When rubidium yttrium indium iodide (RbYIn<sub>2</sub>I<sub>6</sub>) (R3) is calculated with WC (remark: doubtful: it includes the strain energy of another functional's geometry), the E<sub>f</sub> is -1.18 eV/atom.
We ran HSE on FeCo<sub>4</sub>Ni intermetallic (P6/mmm) (using the FeCo<sub>4</sub>Pt cell parameters) and found that its computed electronic band gap is 0.00 eV.
We ran PET-MAD-S 1.6 (machine-learned potential) on Ag5F4I (I4/m) (+2.25% biaxial strain in the (001) plane) and found that its E<sub>strained</sub> − E<sub>unstrained</sub> is 6.419 meV/atom and its average in-plane stress (tensile positive) is 2.491 GPa.
We ran GGA-PBEsol on Ir3Te2 (R32) (remark: without LO-TO splitting) and found that its highest phonon wavenumber at q = 0 (without LO–TO splitting) is 206 cm^-1.
When Cu1 Eu1 F1 S1 (P4/nmm) is calculated with DFT-LDA, the maximum spin magnetic moment on a single atom is 6.738 Bohr magnetons.
We ran PBEsol+DMFT on Fe<sub>8</sub>Zn intermetallic (I4/mmm) and found that its largest screened d-shell local moment in the paramagnetic phase is 1.996 Bohr magnetons and its largest instantaneous d-shell magnetic moment is 2.457 Bohr magnetons.
We ran HSE on YCo<sub>2</sub>NiGa<sub>4</sub> intermetallic (R-3m) (ε_[0001] = -1.5%, uniaxial) and found that its computed electronic band gap is 0.00 eV.
We ran HSE on WPtNi<sub>2</sub>Al<sub>4</sub> intermetallic (R3m) (+2.25% strain along [11-20], no Poisson relaxation) and found that its DOS within ~0.2 eV of E<sub>F</sub> is 0.408 states/eV per atom, its E<sub>strained</sub> − E<sub>unstrained</sub> is 5.651 meV/atom and its uniaxial tensile stress (negative in compression) is 5.933 GPa.
When CaPb2Te3 (P-3m1) is calculated with GGA-PBEsol, the Debye temperature derived from elastic moduli is 193.3 K.
We ran HSE on magnesium tin nitride (MgSnN<sub>2</sub>) (R-3m) and found that its atomic volume is 11.1 A^3/atom.
When Al<sub>3</sub>Co intermetallic (Immm) is calculated with MACE-MPA-0 (machine-learned potential), the E<sub>f</sub> is -0.30 eV/atom. In experiments on Al3Co (phase not stated), the formation enthalpy is -36.4 kcal/mol (298 K).
When Zr3PdNiCuAl3 (P-6) (+0.75% biaxial strain in the (11-20) plane) is calculated with MACE-MPA-0 (machine-learned potential), the atomic volume is 17.0 A^3/atom.
We ran r2SCAN+SOC on TaIn<sub>2</sub> intermetallic (P6<sub>2</sub>22) and found that its DOS within ~0.2 eV of E<sub>F</sub> is 0.637 states/eV per atom.
We ran mBEEF on YCo intermetallic (Cmcm) and found that its DOS within ~0.2 eV of E<sub>F</sub> is 0.936 states/eV per atom and its avg. Fermi velocity v<sub>F</sub> is 1.915 10⁵ m/s.
We ran rMS-RPBEl on rubidium magnesium mercury fluoride (Rb<sub>2</sub>MgHgF<sub>6</sub>) (Fm-3m) and found that its atomic volume is 17.1 A^3/atom.
We ran r²SCAN on Cd3 Hg1 S2 Se2 (R3m) and found that its a-axis lattice constant is 4.262 Å, its length of lattice vector c is 41.75 Å, its crystal density is 5.764 g/cc and its average distance from each atom to its closest neighbor is 2.592 Å.